formula  space group  system  theory  remark  result
adsorbate-free β-Si3N4(0001)  -  surface N atom (bonded to 2 Si, and to Ga of the adsorbate; 0.3 Å below the adsorbate-free surface's top heavy atom; one of 3 alike) beside reacted GaEt3 (split into C2H5Ga (on N) and 2 × C2H5 (on Si)), surface coverage 0.67 nm⁻²  PBEsol ΔSCF on r2SCAN+rVV10 geometries  its lab check passed, but had no case like this; the surface is metastable, as it has a lower form; other products may be lower  core-level N 1s binding energy (from the vacuum level of the adsorbate-free surface, calibrated to one measured line) 402.44 eV; core-level N 1s binding-energy shift (relative to the substrate's own line) -0.37 eV
the second transition state in the aqueous cleavage of the Si-O bond of Si(OH)3-OAl(OH)3⁻ (a cluster model of a silicate of Al) by F⁻  -  3 further explicit waters, etchant at 1 mol/L, associative path; at this point: H transfer  ωB97M-V/SMD//B3LYP-D4  continuum solvation is poor at so high a charge  Si-O Wiberg bond order (bond to the leaving group) 0.45; intrinsic atomic orbital charge on the central Si 1.90 e; intrinsic atomic orbital charge on the leaving O -0.95 e
reaction Ru(cyclo[C(CH2CH2)CHCHCHCH])(EtCp)* → Ru(EtCp)* + cyclo[C(CH2CH2)CHCHCHCH]* on Al/Ru-terminated RuAl(110)  -  -  harmonic transition-state theory on r2SCAN+rVV10//rev-vdW-DF2  the same calculation in rev-vdW-DF2 missed its lab check on barriers; the slab's lower magnetic state isn't used  log10 of the backward rate constant in s⁻¹ (300 °C, per site at unit coverages) 0.5
clean Si(001)-(2×1) under +3.0% biaxial strain  -  neutral Bi atom on Si's site, 2.51 nm² surface cell  r2SCAN+rVV10  a bare dimer is flat rather than buckled in some state; a structure isn't fully relaxed; on this stretched face a flat dimer may be lower; the reference has a trapped carrier, so it depends on that one's depth  mean length of the Bi atom's bonds to the host (in the top atomic layer) 2.73 Å
the reaction Ru(EtCp)(dmpd)* + O* → Ru(cyclo[C(CH2CH3)CCHCHCH])(dmpd)* + OH* on Ru(10-15) precovered with 5.9 O per nm²  -  1.69 nm² cell, dmpd: 2,4-dimethylpentadienyl  harmonic transition-state theory on RPBE//rev-vdW-DF2  the layer rearranges into a higher form than its reference, and a lower one may exist; the barrier may be far too high, as the path may not begin at the reactant's lowest pose; the search may have missed a lower arrangement of the layer; may be too fast, as any rise to the separated fragments isn't counted  log10 of the forward rate constant in s⁻¹ (200 °C, per site at unit coverages) -11.3; log10 of the forward rate constant in s⁻¹ (300 °C, per site at unit coverages) -7.1; log10 of the forward rate constant in s⁻¹ (400 °C, per site at unit coverages) -4.2
the reactant complex of the gas-phase protolysis ScBr3 + (CH3)2NNH2 → Sc(CH3N(CH3)NH)Br2 + HBr  -  singlet  ωB97M-V//ωB97X-D3(BJ)  not checked against measurements  enthalpy at 298 K relative to the separated reactants -186.6 kJ/mol
gas-phase dissociation Sn(OH)(iPr-amd)⁺ → Sn(iPr-amd)⁺ + OH  -  iPr-amd: N,N'-diisopropylacetamidinato  ωB97M-V//ωB97X-D3(BJ)  not checked against measurements  dissociation energy at 0 K 2.15 eV
non-crystalline HfO2 bearing 6.7 surface OH groups per nm²  -  reaction O-H* + TiCl4 → O-TiCl3* + HCl (first ligand exchange), 1.19 nm² supercell  HSE06-D3(BJ)//r2SCAN+rVV10  r2SCAN+rVV10 missed its lab check on barriers; a higher saddle may lie on the way; a lower path may exist; no saddle was found; one patch of a glass that a learned potential made  activation barrier (from the adsorbed state) 1.28 eV
rutile SnO2  -  Sn-site Hg, charge -1, spin 1/2, about C2h symmetry, nucleus: Sn with 6 O at 1.97 to 2.08 Å, 3.22 Å from the atom with the most spin, mean of 2 alike  PBEsol on HSE06 geometries  -  net spin on the atom (in its Voronoi cell) 0.000 electrons
amorphous InGaZnO4 with 6.9 OH per nm²  -  reaction O-H* + W(NtBu)2(NMe2)2 → O-W(NtBu)2(NMe2)* + HNMe2 (first ligand exchange), 1.16 nm² cell  transition-state theory on HSE06-D3(BJ)//r2SCAN+rVV10  r2SCAN+rVV10 missed its lab check on barriers; crowded by its periodic images; one patch of a glass that a learned potential made  log10 of the rate constant of crossing the barrier in s⁻¹ (from the adsorbed state, 100 °C) 10.6; log10 of the rate constant of crossing the barrier in s⁻¹ (from the adsorbed state, 200 °C) 10.9; log10 of the rate constant of crossing the barrier in s⁻¹ (from the adsorbed state, 300 °C) 11.0; log10 of the rate constant of crossing the barrier in s⁻¹ (from the adsorbed state, 400 °C) 11.1
Al(EtCp) adsorbed on Al-terminated Ni2Al3(10-11)  -  -  r2SCAN+rVV10//rev-vdW-DF2  the same calculation in rev-vdW-DF2 missed its lab check on binding energies  harmonic free energy of adsorption at 10 Pa (200 °C) -0.79 eV; harmonic free energy of adsorption at 10 Pa (300 °C) -0.53 eV; harmonic free energy of adsorption at 10 Pa (400 °C) -0.26 eV
single Ir interstitial in H-free a-SiOC containing 9% C  -  charge state 0, averaged over cells  DFT (r2SCAN)  the glass is a bond-switching model  Bader charge of Ir (at the transition state of migration) -0.25 e; net spin moment (at the transition state of migration) 1 μB; distance from Ir to its nearest atom (at the transition state of migration) 1.97 Å; strain energy of the glass (at the transition state of migration) 3.66 eV
amorphous In-Zn oxide (In:Zn = 1:2)  -  O atom (bonded to 1 In and 3 Zn; 3.85 Å from the defect) at an O vacancy holding one H (charge -1; as H on metal; the missing O was bonded to 2 In and 2 Zn; nearest metals In at 1.9 Å, Zn at 2.1 Å, Zn at 2.1 Å, In at 2.2 Å and Zn at 3.5 Å)  DFT (r2SCAN)  such values missed their lab check; a learned potential made the glass; it may ionize in a larger cell; metals trap two of the electrons, and in HSE06 such forms are almost never as stable as charge +1  quadrupole coupling C_Q of ¹⁷O -0.88 MHz; field-gradient asymmetry η 0.57
the aqueous equilibrium [Hf(OH)4(H2O)2] + C4H6O5 ⇌ [Hf(C4H3O5)(OH)(H2O)3] + 2 H2O  -  ligand, in any protonation state: L-malate  LC-ωPBE-D3(BJ)/SMD//B3LYP-D4 with no outer waters  not checked against measurements, and ωB97M-V/SMD's mean absolute error on binding constants is 9.3 log units  log10 of the equilibrium constant at 25 °C 10.0
WOCl2(OH)3²⁻ (aq)  -  doublet state, octahedral geometry  ωB97M-V/SMD//B3LYP-D4 with no outer waters  -  Wiberg bond order from W to Cl 0.44; Wiberg bond order from W to oxo 1.64; lowest Wiberg bond order from W to hydroxide 0.59; highest Wiberg bond order from W to hydroxide 0.69
c-In2O3  -  In-site Mg next to In-site Zr, lowest-energy configuration for each charge state  hybrid DFT (HSE06)  the supercell may bias an open shell's anisotropy; not checked against measurements  slope of the formation energy with tensile biaxial strain in the (001) plane (charge +1, Fermi level at the valence band top, minimum over orientations) 13 meV/%; slope of the formation energy with tensile biaxial strain in the (001) plane (charge +1, Fermi level at the valence band top, maximum over orientations) 86 meV/%; slope of the formation energy with tensile strain under uniaxial stress along [110] (charge +1, Fermi level at the valence band top, minimum over orientations) -1 meV/%; slope of the formation energy with tensile strain under uniaxial stress along [110] (charge +1, Fermi level at the valence band top, maximum over orientations) 36 meV/%
Mo  No. 229  Cu_Mo-H_i pair, 108-site supercell, pair separation 3.60 Å, 1 common host neighbor, H coordinated by 4 Mo  RPBE on rescaled r2SCAN geometries  not checked against measurements  binding energy (positive if they attract) 0.053 eV
additional rhodium atom in the amorphous TeO2 matrix  -  for q = 0, averaged over cells with only the lowest-energy site of each counted  PBEsol on r2SCAN geometries  not checked against measurements; a learned potential made the glass  solution energy (against bulk Rh) 1.36 eV; solution energy (against a free Rh atom) -5.31 eV
oxygen vacancy with an added hydrogen atom near the interface of amorphous Al2O3 deposited on β-Ga2O3(-201)  -  6.0 Å inside β-phase Ga2O3 from interface #1  hybrid DFT (HSE06)  one site in one model; the passivant doesn't stay bonded at the defect; not checked against measurements  binding energy (positive if bound) relative to a free H atom (charge +2 before and after) 1.29 eV
SiO2  No. 92  low-cristobalite structure, pulled along [001], all other stress components zero  RPBE  past the first instability in r2SCAN  true tensile stress (at 32.5% tensile strain) 34.9 GPa; true tensile stress (at 35% tensile strain) 38.7 GPa; true tensile stress (at 37.5% tensile strain) 42.4 GPa; true tensile stress (at 40% tensile strain) 46.0 GPa; true tensile stress (at 42.5% tensile strain) 49.3 GPa; true tensile stress (at 43.8% tensile strain) 50.7 GPa
Ba-substituted Pbca ZrO2 (antipolar orthorhombic), Ba/(all cations) = 6.25%, compensating O vacancy site fraction = 3.12%  -  lattice-matched to the polar phase's (001) plane under +2% biaxial strain, own minimum-energy orientation, cation disorder from a single Zr30Ba2O62 SQS  DFT (PBEsol)  not checked against measurements  calculated band gap (counting any defect levels) 3.68 eV
amorphous In-Ga-Zn-O (In:Ga:Zn = 5:1:3)  -  O atom (neighbours Zn at 2.08 Å (which has 4 O), In at 2.17 Å (6 O), In at 2.18 Å (6 O), In at 2.29 Å (5 O)), pristine, quenched model 5, 1 eV broadening, energies calibrated against the measured ZnO peak  r2SCAN with a full core hole  not checked against measurements; a learned potential made the glass  peak cross-section of the O K-edge absorption (1st of 4 peaks) 1.09 Mb; peak cross-section of the O K-edge absorption (2nd of 4 peaks) 0.79 Mb; peak cross-section of the O K-edge absorption (3rd of 4 peaks) 0.54 Mb; peak cross-section of the O K-edge absorption (4th of 4 peaks) 0.44 Mb
gaseous Mo(C2H4)(CO)2  -  name: dicarbonyl(ethylene)molybdenum  binary-encounter-Bethe (BEB) theory on G0W0 levels//ωB97X-D3(BJ)  not checked against measurements  peak total electron-impact ionization cross section 19.5 Å²; electron energy at the peak of the ionization cross section 74 eV
the reaction Si(CH3)3* → Si(CH3)2* + CH3* on Co(0001)  -  -  harmonic transition-state theory on rev-vdW-DF2  this method missed its lab check on barriers  log10 of the forward rate constant in s⁻¹ (200 °C) 8.1; log10 of the forward rate constant in s⁻¹ (300 °C) 8.8; log10 of the forward rate constant in s⁻¹ (400 °C) 9.2; log10 of the backward rate constant in s⁻¹ (300 °C, per site at unit coverages) 7.3
PbZrO3  Pbam  interstitial Cu  r2SCAN with HSE06 band edges  a lower state may be missing; less sure for a partly filled d or f shell; the carriers may be the host's own; the host's gap is unsure  transition level above valence band (+3/+2) 0.87 eV; transition level below conduction band (+3/+2) 2.98 eV; transition level above valence band (+2/+1) 1.40 eV; transition level below conduction band (+2/+1) 2.46 eV; transition level above valence band (+1/-1) 3.41 eV; transition level below conduction band (+1/-1) 0.44 eV
otherwise H-covered AlN(0001)  -  reaction GeH4(g) + NH2* → NH(GeH3)* + H2(g) (exchange with a surface group; the two bonds swap partners) at a surface Al atom, H on three top atoms in four, a neighbouring Al bears H, 1.00 nm² cell  transition-state theory on HSE06-D3(BJ)//r2SCAN+rVV10  not checked against measurements; a higher saddle may lie on the way; a lower path may exist; the surface rearranged as it relaxed  log10 of the rate of crossing the barrier in s⁻¹ (from the gas at 1 Torr, per free site, 1100 °C) -5.7; log10 of the rate of crossing the barrier in s⁻¹ (from the gas at 1 Torr, per free site, 1350 °C) -4.2; log10 of the rate of crossing the barrier in s⁻¹ (from the gas at 1 Torr, per free site, 1600 °C) -3.1; log10 of the rate constant of crossing the barrier in s⁻¹ (from the adsorbed state, 1100 °C) -0.2; log10 of the rate constant of crossing the barrier in s⁻¹ (from the adsorbed state, 1350 °C) 1.7; log10 of the rate constant of crossing the barrier in s⁻¹ (from the adsorbed state, 1600 °C) 3.1
amorphous In-Ga mixed oxide with a molar In-to-Ga ratio of 1:2  -  O atom (bonded to 3 Ga; 3.73 Å from the defect) at interstitial H (charge -1; as a hydroxyl; nearest metals Ga at 2.5 Å, Ga at 2.6 Å, In at 2.6 Å, Ga at 2.8 Å and In at 2.8 Å)  LAK on r2SCAN geometries  such values missed their lab check; a learned potential made the glass; metals trap two of the electrons, and in HSE06 such forms are almost never as stable as charge +1; includes a lasting rearrangement of the glass  quadrupole coupling C_Q of ¹⁷O 4.45 MHz
amorphous Ta2O5 between TiN(001) electrodes with 5.2 more O per nm²  -  O atom (bonded to 2 Ta at 1.88 to 1.97 Å with an angle of 138°; 2.5 Å from the defect's centre; 4.1 Å into the amorphous Ta2O5 from the electrode's outer plane) at interstitial O (1.8 Å into the amorphous Ta2O5 from the electrode's outer plane) in a stack  PBEsol ΔSCF on r2SCAN geometries  atoms' shifts narrowly missed their lab check; one small model of the interface; includes a wider rearrangement of the stack  core-level O 1s binding-energy shift (relative to the same atom without the defect) -0.51 eV; initial-state part of the O 1s shift (relative to the same atom without the defect) -0.42 eV; final-state (screening) part of the O 1s shift (relative to the same atom without the defect) -0.09 eV
hydroxylated α-Al2O3(0001) slab carrying 15.3 bridging OH groups per square nanometer of surface  -  C atom (bonded to 3 H and C; one of 3 alike) of intact adsorbed Ta(NtBu)(NMe2)3, surface coverage 0.73 nm⁻²  HSE06 ΔSCF on r2SCAN+rVV10 geometries  its lab check passed, but had no case like this  core-level C 1s binding energy (from the vacuum level of the adsorbate-free surface, calibrated to one measured line) 288.83 eV
4H-SiC(0001), with one OH on each top Si atom  -  ordered monolayer of the aminosilane C15H36N2Si (O-H* + R-SiMe2(NMe2) → O-SiMe2R* + HNMe2, R = 11-aminoundecyl), 2.44 molecules per nm², 1 per cell  BEEF-vdW on rev-vdW-DF2 geometries  this kind of calculation missed its lab check; on the hexagonally stacked one of this polytype's two terraces; such changes were mostly too negative; the uncoated slab has two close forms, which differ in work function  change in work function on coating (the step in the vacuum level, with no band bending) 0.60 eV
aqueous-phase reaction between NH2OH and GeH(SiH3)3 forming GeH(ONH2)(SiH3)2 and SiH4  -  in pure water, 1 M undissociated molecules, continuum solvation only  ωB97M-V/C-PCM//B3LYP-D4  checked against only a few measurements  Gibbs energy of reaction at 25 °C 11.6 kJ/mol
amorphous In-Ga-Zn-O (In:Ga:Zn = 1:4:1)  -  Ga atom (neighbours O at 1.84, 1.85 and 1.85 Å; nearest metal Ga at 3.06 Å; 1.69 Å from the defect) with the most spin in its sphere at an O vacancy with one H 4.3 Å away (charge 0; as H on metal; the missing O was bonded to 3 Ga; the metals nearest to the vacant site are Ga at 1.7 Å, Zn at 2.0 Å, In at 2.1 Å, Ga at 3.1 Å and Zn at 3.4 Å)  LAK on r2SCAN geometries  not checked against measurements; a learned potential made the glass; the isotropic part lacks core polarization; this form is never the stable one in HSE06  isotropic ⁶⁹Ga hyperfine coupling 1846 MHz; principal ⁶⁹Ga hyperfine value (smallest in size) 1771 MHz; principal ⁶⁹Ga hyperfine value (middle in size) 1774 MHz; principal ⁶⁹Ga hyperfine value (largest in size) 1994 MHz